{"formula": "Ru", "sg": "P6₃/mmc", "case": "vacancy-mediated jump of one Ge solute atom into an adjacent vacant Ru site, hop length 2.7 Å, hop vector (1, 1, 0) in units of the lattice vectors a, b, c", "xc": "RPBE + a wind-force scattering model", "remark": "the same calculation in r2SCAN missed its lab check; its sign is often wrong in transition metals", "electron-wind coefficient K = Z*_wind ρ for current along the jump (negative for a push along the electron flow) [micro-ohm cm]": 87}
{"formula": "Ta", "sg": "Im3̄m", "case": "vacancy-mediated jump of one Sb solute atom into an adjacent vacant Ta site, hop length 2.86 Å, hop vector (0.5, 0.5, 0.5) in units of the lattice vectors a, b, c", "xc": "RPBE + a wind-force scattering model", "remark": "the same calculation in r2SCAN missed its lab check; its sign is often wrong in transition metals", "electron-wind coefficient K = Z*_wind ρ for current along the jump (negative for a push along the electron flow) [micro-ohm cm]": 114}
{"formula": "Nb", "sg": "Im3̄m", "case": "vacancy-mediated jump of one Sn solute atom into an adjacent vacant Nb site, hop length 2.86 Å, hop vector (0.5, 0.5, 0.5) in units of the lattice vectors a, b, c", "xc": "RPBE + a wind-force scattering model", "remark": "the same calculation in r2SCAN missed its lab check; its sign is often wrong in transition metals", "electron-wind coefficient K = Z*_wind ρ for current along the jump (negative for a push along the electron flow) [micro-ohm cm]": 87}